DFT results

Within HSE, Be₄SiC₃N₈ (C2) (remark: doubtful: it includes the strain energy of another functional's geometry) is found to have a BeCN₂–BeSiN₂ mixing energy (I4̄2d endmembers as reference) of 223.8 meV per atom.